Simulation summary

harmonic transition-state theory on r²SCAN+rVV10//rev-vdW-DF2 run on reaction Al(CH3CH(CH2)CH3)(Cp)* → Al(CH3CH(CH2)CH3)* + (Cp)* on Al-terminated RuAl(100) (remark: the same calculation in rev-vdW-DF2 missed its lab check on barriers) finished: log10 kf(200 °C) in s⁻¹ = 5.2, log10 kf(300 °C) in s⁻¹ = 6.8, log10 kf(400 °C) in s⁻¹ = 7.9, log10 of the reverse rate coefficient in s⁻¹ per surface site at 300 °C, for unit coverages of the reacting species = 10.3
harmonic transition-state theory on optB88-vdW//rev-vdW-DF2 run on the reaction Al(CH3CH(CH2)CH3)2(Cp)* → Al(CH3CH(CH2)CH3)(Cp)* + CH3CH(CH2)CH3* on Al/Ni-terminated NiAl(110) (remark: the same calculation in rev-vdW-DF2 missed its lab check on barriers; the saddle has no imaginary mode on a rigid slab) finished: log10 kf(200 °C) in s⁻¹ = 11.4, log10 kf(300 °C) in s⁻¹ = 11.5, log10 kf(400 °C) in s⁻¹ = 11.6, log10 of the reverse rate coefficient in s⁻¹ per surface site at 300 °C, for unit coverages of the reacting species = 9.5, log10 of the reactive sticking probability at 300 °C = 0.0
harmonic transition-state theory on rev-vdW-DF2 run on the reaction Cu(Me-amd)* + O* → Cu(CH3NC(CH3)NCH2)* + OH* on Cu(111), Me-amd: N,N'-dimethylacetamidinate (remark: this method missed its lab check on barriers) finished: log10(kf/s⁻¹) at 200 °C, per site at unit coverages = 5.9, log10(kf/s⁻¹) at 300 °C, per site at unit coverages = 7.1, log10(kf/s⁻¹) at 400 °C, per site at unit coverages = 8.0, log10 of the reverse rate coefficient in s⁻¹ per surface site at 300 °C, for unit coverages of the reacting species = 6.1
harmonic transition-state theory on RPBE//rev-vdW-DF2 run on MoO(CH3)Cl2* → MoO(CH3)Cl* + Cl* on Mo(110) (remark: a bond is so stretched that an adsorbate may be little more than its pieces) finished: log10 kf(200 °C) in s⁻¹ = 10.7, log10 kf(300 °C) in s⁻¹ = 11.0, log10 kf(400 °C) in s⁻¹ = 11.2
harmonic transition-state theory on RPBE//rev-vdW-DF2 run on elementary step CH4* → CH3* + H* on the Si-terminated (011) surface of MnP-type RhSi (axes b < a < c) finished: log10 kf(200 °C) in s⁻¹ = -2.6, log10 kf(300 °C) in s⁻¹ = -0.3, log10 kf(400 °C) in s⁻¹ = 1.2, log10 of the reverse rate coefficient in s⁻¹ per surface site at 300 °C, for unit coverages of the reacting species = -0.2, log10 of the reactive sticking probability at 300 °C = -13.8
harmonic transition-state theory on r²SCAN+rVV10//rev-vdW-DF2 run on reaction cyclo[CH(SiH2)CHCHCHCH]* → cyclo[CH(SiH)CHCHCHCH]* + H* on Si-terminated hexagonal MoSi2(10-11) (remark: the same calculation in rev-vdW-DF2 missed its lab check on barriers) finished: log10 kf(200 °C) in s⁻¹ = 13.0, log10 kf(300 °C) in s⁻¹ = 13.1, log10 kf(400 °C) in s⁻¹ = 13.1, log10 of the reverse rate coefficient in s⁻¹ per surface site at 300 °C, for unit coverages of the reacting species = 7.2
harmonic transition-state theory on RPBE//rev-vdW-DF2 run on the reaction cyclo[C(CH2CH3)(SiCl)CHCHCHCH]* → cyclo[C(CH2CH3)(Si)CHCHCHCH]* + Cl* on Si-terminated NiSi2(111) finished: log10 kf(200 °C) in s⁻¹ = 4.5, log10 kf(300 °C) in s⁻¹ = 6.2, log10 kf(400 °C) in s⁻¹ = 7.4, log10 of the reverse rate coefficient in s⁻¹ per surface site at 300 °C, for unit coverages of the reacting species = 5.7
harmonic transition-state theory on r²SCAN+rVV10//rev-vdW-DF2 run on IrF* + H* → Ir* + HF* on Ir(111) (remark: the same calculation in rev-vdW-DF2 missed its lab check on barriers; the saddle is only one stage's, and another may be higher; DFT didn't follow the whole path) finished: log10(kf/s⁻¹) at 200 °C, per site at unit coverages = -4.9, log10(kf/s⁻¹) at 300 °C, per site at unit coverages = -1.8, log10(kf/s⁻¹) at 400 °C, per site at unit coverages = 0.4, log10 of the reverse rate coefficient in s⁻¹ per surface site at 300 °C, for unit coverages of the reacting species = 11.7
harmonic transition-state theory on optB88-vdW//rev-vdW-DF2 run on splitting of CH3C(O)NC* into co-products CH3CO* and CN* on the (111) face of rhodium (remark: the same calculation in rev-vdW-DF2 missed its lab check on barriers) finished: log10 kf(200 °C) in s⁻¹ = 1.8, log10 kf(300 °C) in s⁻¹ = 3.6, log10 kf(400 °C) in s⁻¹ = 4.9, log10 of the reverse rate coefficient in s⁻¹ per surface site at 300 °C, for unit coverages of the reacting species = 5.2
harmonic transition-state theory on rev-vdW-DF2 run on reaction Ti(N(CH3)2)2(Cp)* → Ti(N(CH3)2)2* + (Cp)* on Al-terminated Al3Ti(110) (remark: this method missed its lab check on barriers; the saddle has no imaginary mode on a rigid slab; a much lower path may exist; DFT didn't follow the whole path) finished: log10 kf(200 °C) in s⁻¹ = -3.5, log10 kf(300 °C) in s⁻¹ = -0.4, log10 kf(400 °C) in s⁻¹ = 1.8, log10 of the reverse rate coefficient in s⁻¹ per surface site at 300 °C, for unit coverages of the reacting species = 0.8
harmonic transition-state theory on RPBE//rev-vdW-DF2 run on reaction of adsorbed cyclo[C(CHCH2)CHCHCHCHCH] with adsorbed O to adsorbed cyclo[C(CHCH)CHCHCHCHCH] and OH on Ru(10-15) finished: log10(kf/s⁻¹) at 200 °C, per site at unit coverages = -6.0, log10(kf/s⁻¹) at 300 °C, per site at unit coverages = -2.8, log10(kf/s⁻¹) at 400 °C, per site at unit coverages = -0.5, log10 of the reverse rate coefficient in s⁻¹ per surface site at 300 °C, for unit coverages of the reacting species = 1.1
harmonic transition-state theory on optB88-vdW//rev-vdW-DF2 run on reaction of adsorbed cyclo[C(CHCH2)CHCHCHCH] with adsorbed O to adsorbed cyclo[C(CHCH)CHCHCHCH] and OH on Co(0001) (remark: the same calculation in rev-vdW-DF2 missed its lab check on barriers) finished: log10(kf/s⁻¹) at 200 °C, per site at unit coverages = 2.1, log10(kf/s⁻¹) at 300 °C, per site at unit coverages = 4.0, log10(kf/s⁻¹) at 400 °C, per site at unit coverages = 5.4, log10 of the reverse rate coefficient in s⁻¹ per surface site at 300 °C, for unit coverages of the reacting species = 6.4
harmonic transition-state theory on r²SCAN+rVV10//rev-vdW-DF2 run on the reaction Co(tmeda)Cl2* + SiH3* → Co(tmeda)Cl* + SiH3Cl* on Si-terminated CoSi2(111), tmeda: tetramethylethylenediamine (remark: the same calculation in rev-vdW-DF2 missed its lab check on barriers; only an estimate, as no saddle converged) finished: log10(kf/s⁻¹) at 200 °C, per site at unit coverages = 6.3, log10(kf/s⁻¹) at 300 °C, per site at unit coverages = 7.4, log10(kf/s⁻¹) at 400 °C, per site at unit coverages = 8.2, log10 of the reverse rate coefficient in s⁻¹ per surface site at 300 °C, for unit coverages of the reacting species = 13.1
harmonic transition-state theory on rev-vdW-DF2 run on reaction Mo(CH3C(CH2)(CH3)N)((CH3)3CN)(N(CH3)2)2* → Mo((CH3)3CN)(N(CH3)2)2* + CH3C(CH2)(CH3)N* on Si-terminated Mo3Si(110) (remark: this method missed its lab check on barriers) finished: log10 kf(200 °C) in s⁻¹ = -0.4, log10 kf(300 °C) in s⁻¹ = 2.0, log10 kf(400 °C) in s⁻¹ = 3.7, log10 of the reverse rate coefficient in s⁻¹ per surface site at 300 °C, for unit coverages of the reacting species = -2.4
harmonic transition-state theory on optB88-vdW//rev-vdW-DF2 run on the reaction Cu(hfac)2* → Cu(hfac)* + hfac* on Al-terminated θ-CuAl2(001) precovered with 15.9 Al per nm², 1.83 nm² cell, hfac: hexafluoroacetylacetonate (remark: the same calculation in rev-vdW-DF2 missed its lab check on clean surfaces' barriers; it may split as it lands; may be too fast, as any rise to the separated fragments isn't counted) finished: log10 kf(200 °C) in s⁻¹ = 11.5, log10 kf(300 °C) in s⁻¹ = 11.6, log10 kf(400 °C) in s⁻¹ = 11.6
harmonic transition-state theory on optB88-vdW//rev-vdW-DF2 run on Ni(CO)3(ads) → Ni(CO)2(ads) + CO(ads) on mixed-terminated (Ni/Si) NiSi(111) (remark: the same calculation in rev-vdW-DF2 missed its lab check on barriers) finished: log10 kf(200 °C) in s⁻¹ = 12.5, log10 kf(300 °C) in s⁻¹ = 12.5, log10 kf(400 °C) in s⁻¹ = 12.5, log10 of the reverse rate coefficient in s⁻¹ per surface site at 300 °C, for unit coverages of the reacting species = 8.9